First-principles data

| formula | space group | case | functional | remark | result |
|---|---|---|---|---|---|
| Pd5Ag4Zn | P4/mmm | (110) surface, 6.0 Å film | HSE06 hybrid DFT | - | density of states within about 0.2 eV of the Fermi level 0.360 states/eV per atom |
| Ti4Mo (001) surface | P21/m | t_film = 8.0 Å | DFT (PBEsol) | - | density of states within about 0.2 eV of the Fermi level 1.788 states/eV per atom |
| Pt3AgCu8 | C2/m | (001) surface, 6.4 Å film | HSE06 hybrid DFT | doubtful | density of states within about 0.2 eV of the Fermi level 0.223 states/eV per atom |
| Cu3Sn | - | (111) film, about 9 Å thick | DFT-LDA | - | density of states within about 0.2 eV of the Fermi level 0.421 states/eV per atom |
| ordered MoSi0.5Ge1.5 (010) surface | Cm | t_film = 8.2 Å | DFT-LDA | - | density of states within about 0.2 eV of the Fermi level 0.685 states/eV per atom |
| VMnGa (110) surface | I4mm | t_film = 12.6 Å | HSE06 hybrid DFT | - | density of states within about 0.2 eV of the Fermi level 0.426 states/eV per atom |
| Sc2RuCo (110) surface | P4/mmm | t_film = 4.4 Å | r2SCAN meta-GGA | - | density of states within about 0.2 eV of the Fermi level 0.841 states/eV per atom; spin polarisation near the Fermi level -28.67 %; largest spin moment on one atom 1.650 μB |
| Sc2AsSe | - | (11-20)-oriented slab, ~10 Å thick ({110} of the parent cubic lattice), outermost Sc replaced by Bi | r2SCAN meta-GGA | - | density of states within about 0.2 eV of the Fermi level 0.263 states/eV per atom |
| Sc8RuCu2 (110) surface | C2/m | t_film = 4.5 Å | HSE06 hybrid DFT | - | density of states within about 0.2 eV of the Fermi level 0.769 states/eV per atom |
| Hf2ZrN (110) surface | Pnna | t_film = 9.4 Å | r2SCAN meta-GGA | - | density of states within about 0.2 eV of the Fermi level 0.755 states/eV per atom |
| YNbSi | P4/nmm | - | r2SCAN+D3(BJ) | - | density of states within about 0.2 eV of the Fermi level 0.975 states/eV per atom |
| HfMn2P2 | - | (100)-oriented slab, ~8 Å thick, indexed on the ordered crystal's axes | r2SCAN meta-GGA | - | density of states within about 0.2 eV of the Fermi level 0.668 states/eV per atom; spin polarisation near the Fermi level -43.70 %; largest spin moment on one atom 3.381 μB |
| Ca2LaIr (010) surface | Pnma | t_film = 9.6 Å | r2SCAN meta-GGA | - | density of states within about 0.2 eV of the Fermi level 0.897 states/eV per atom |
| VMo4 (001) surface | C2/m | t_film = 10.7 Å | rMGGAC | - | density of states within about 0.2 eV of the Fermi level 0.720 states/eV per atom |
| LaNbSi3 | P63/mmc | (11-20) surface, 6.2 Å film | HSE06 hybrid DFT | - | density of states within about 0.2 eV of the Fermi level 0.413 states/eV per atom |
| Nb5Mo | P4/mmm | (110) surface, 4.6 Å film | SOGGA | doubtful | density of states within about 0.2 eV of the Fermi level 1.241 states/eV per atom |
| Ti3In (111) surface | Pm-3m | t_film = 4.7 Å | DFT (PBEsol) | - | density of states within about 0.2 eV of the Fermi level 2.147 states/eV per atom |
| TaNiGe (010) surface | Pnma | t_film = 3.7 Å | DFT-LDA | - | density of states within about 0.2 eV of the Fermi level 0.979 states/eV per atom |
| Y5Sn3 | I4/mcm | (100) surface, 11.9 Å film | HSE06 hybrid DFT | - | density of states within about 0.2 eV of the Fermi level 0.706 states/eV per atom |
| Pt2Au (110) surface | I4/mmm | t_film = 7.9 Å | optB88-vdW | - | density of states within about 0.2 eV of the Fermi level 1.285 states/eV per atom |
| Ba2LaAu (110) surface | P4mm | t_film = 8.3 Å | WC | - | density of states within about 0.2 eV of the Fermi level 1.383 states/eV per atom |
| AgGa4Al3 | C2/m | - | HSE06 hybrid DFT | - | density of states within about 0.2 eV of the Fermi level 0.378 states/eV per atom |
| Ca2AlF8 (100) surface | C2/m | t_film = 13.1 Å | mBEEF | - | density of states within about 0.2 eV of the Fermi level 1.060 states/eV per atom |
| NiCu3Al | R3m | - | DFT (PBEsol) | - | density of states within about 0.2 eV of the Fermi level 0.546 states/eV per atom; shear modulus (Hill average) 60.90 GPa; Young's modulus (Hill average) 161.7 GPa; elastic constant C11 247.8 GPa; elastic constant C12 117.7 GPa; elastic constant C13 97.22 GPa |